Within HSE, a hydrogen interstitial defect (H_i) in BaZn2(PO4)2 [P2_1/c] is found to have a trap level Et − Ev (1-/1+) of 4.26 eV and a trap depth Ec − Et (1-/1+) of 1.85 eV.
Within r2SCAN with HSE06 band edges, an antimony antisite on the gallium site (Sb_Ga) in Sr2GaSbO6 [I4/m] (remark: further charges may be stable) is found to have a trap level Et − Ev (1+/2+) of 3.18 eV, a trap depth Ec − Et (1+/2+) of 0.05 eV, a trap level Et − Ev (0/1+) of 3.22 eV and a trap depth Ec − Et (0/1+) of 0.01 eV.